DFT results

| formula | system | functional | remark | result |
|---|---|---|---|---|
| magnesium- and hafnium-codoped wurtzite AlN, with 16.7% and 16.7% of cation sites occupied, respectively | cell and ions relaxed to zero stress, single Al$_{32}$Mg$_{8}$Hf$_{8}$N$_{48}$ SQS cell | LDA | not checked against measurements | unit-cell parameter a 3.219 Å; lattice constant c 4.985 Å |
| amorphous In-Ga oxide (In:Ga = 1:1) | O atom (neighbours Ga at 1.89 Å (which has 4 O), In at 2.05 Å (4 O), In at 2.10 Å (5 O); 2.53 Å from the defect) at an O vacancy (charge +2; the missing O was bonded to 3 In and 1 Ga; nearest metals In at 2.2 Å, Ga at 2.3 Å, In at 2.5 Å, In at 2.6 Å and Ga at 3.8 Å), 1 eV broadening, energy scale calibrated to ZnO's measured peak | LAK with a full core hole on r2SCAN geometries | not checked against measurements; a learned potential made the glass | oxygen K-edge photoabsorption cross section at peak 1 of 4 0.85 Mb; cross section at the 2nd of 4 maxima in the O K-edge NEXAFS 0.93 Mb; photoabsorption cross-section σ at the 3rd of 4 O K-edge peaks 0.87 Mb; O K-edge absorption cross section at the 4th of 4 peaks 0.34 Mb |